First-principles data

| Compound | System | Functional | Remark | Result |
|---|---|---|---|---|
| gas-phase reaction ZnHBr → Zn + HBr | - | r2SCAN-D4//PBE0-D3(BJ) | not checked against measurements; the program warned about an electronic state | activation enthalpy at 298 K (one step) 256.5 kJ/mol |
| gas-phase reaction GaH2(NHtBu) → GaH2(NH2) + Me2C=CH2 | - | r2SCAN-D4//PBE0-D3(BJ) | not checked against measurements | activation enthalpy at 298 K (one step) 288.6 kJ/mol |
| gas-phase reaction BiH2(OH) → BiH + H2O | - | ωB97M(2)//PBE0-D3(BJ) | not checked against measurements; the products need a change of spin | activation enthalpy at 298 K (one step) 156.3 kJ/mol |
| gas-phase reaction C6H5NH2 + Si(OCH3)(OSiH3)3 → CH3OH + Si(OSiH3)3(NHC6H5) | second reactant: a molecular model of a methoxy group; surface modeled: silica | PW6B95-D3(BJ)//ωB97X-D3(BJ) | not checked against measurements | activation enthalpy at 298 K (from separated reactants, singlet path) 117.2 kJ/mol |
| gas-phase reaction Mg(OtBu)2 + NH3 → Mg(NH2)(OtBu) + tBuOH | - | CCSD(T)//PBE0-D3(BJ) | not checked against measurements; the saddle lies below the separated products; the reactants first form a complex; the barrier from the reactants' complex may be much higher | activation enthalpy at 298 K (one step, from separated reactants) -35.1 kJ/mol |
| the gas-phase abstraction GeCl4 + CH3 → GeCl3 + CH3Cl | - | ωB97M-V//ωB97X-D3(BJ) | this method missed its lab check on activation energies | activation enthalpy at 298 K (from separated reactants, doublet path) 73.0 kJ/mol |
| gas-phase oxidative addition Ru(PhEt) + NH3 → RuH(PhEt)(NH2) | PhEt: ethylbenzene | PW6B95-D3(BJ)//ωB97X-D3(BJ) (ωB97X-V for some structures) | the same calculation in ωB97M-V missed its lab check on activation energies | activation enthalpy at 298 K (from separated reactants, singlet path) 20.2 kJ/mol |
| the gas-phase reaction SiMe3(NHiPr) → SiHMe3 + HN=CMe2 | - | ωB97M(2)//PBE0-D3(BJ) | not checked against measurements | activation enthalpy at 298 K (one step) 317.2 kJ/mol |
| gas-phase abstraction Rh(acac)3 + H → Rh(CH3C(O)CHC(CH2)O)(acac)2 + H2 | acac: acetylacetonate | ωB97M-V//ωB97X-D3(BJ) | this method missed its lab check on activation energies | activation enthalpy at 298 K (from separated reactants, doublet path) 29.3 kJ/mol |
| exchange reaction NbCl5(g) + SiH(CH3)3(g) → NbHCl4(g) + SiCl(CH3)3(g) | - | PBE0-D3(BJ)//ωB97X-D3(BJ) | not checked against measurements | activation enthalpy at 298 K (from separated reactants, singlet path) 35.5 kJ/mol |
| the gas-phase protolysis MoCl4 + (CH3)3CNH2 → Mo((CH3)3CNH)Cl3 + HCl | - | ωB97M-V//ωB97X-D3(BJ) | this method missed its lab check on activation energies | activation enthalpy at 298 K (from separated reactants, triplet path) 29.3 kJ/mol |
| the gas-phase reaction Zr(N(CH3)2)4 + cyclo[NHSiH2NHSiH2] → Zr(cyclo[NSiH2NHSiH2])(N(CH3)2)3 + HN(CH3)2 | second reactant: a molecular model of a silazane ring of two Si; surface modeled: silicon nitride | ωB97M-V//ωB97X-D3(BJ) | not checked against measurements; a structure keeps a stray imaginary mode | activation enthalpy at 298 K (from separated reactants, singlet path) -8.7 kJ/mol |
| gas-phase abstraction pathway from Zn(C2H5)2 + H to Zn(C2H4)(C2H5) + H2 | - | r2SCAN-D4//ωB97X-D3(BJ) | the same calculation in ωB97M-V missed its lab check on activation energies | activation enthalpy at 298 K (from separated reactants, doublet path) -5.8 kJ/mol |
| gas-phase reaction Al(CH3CH(CH2)CH3)2(CH2CHCH2) → Al(CH3CH(CH2)CH3)(CH2CHCH2)(CH3) + CH3CHCH2 | - | ωB97M(2)//PBE0-D3(BJ) | the same calculation in ωB97M-V missed its lab check on main-group barriers; a bond opens before this saddle, over an unknown barrier | activation enthalpy at 298 K (one step) 152.8 kJ/mol |
| gas-phase reaction Al(CH3CH(CH2)CH3)2(EtCp) → AlH(CH3CH(CH2)CH3)(EtCp) + CH3C(CH2)CH3 | - | RPBE//PBE0-D3(BJ) | the same calculation in ωB97M-V missed its lab check on main-group barriers | activation enthalpy at 298 K (one step) 113.5 kJ/mol |
| gas-phase reaction RuO4 + SiH3NHSiH3 → RuO3(N(SiH3)2)(OH) | second reactant: a molecular model of an imide bridge; surface modeled: silicon nitride | CCSD(T)//ωB97X-D3(BJ) | not checked against measurements; spin-contaminated; part of the path wasn't followed, so the barrier may be higher | activation enthalpy at 298 K (from separated reactants, singlet path) 110.5 kJ/mol |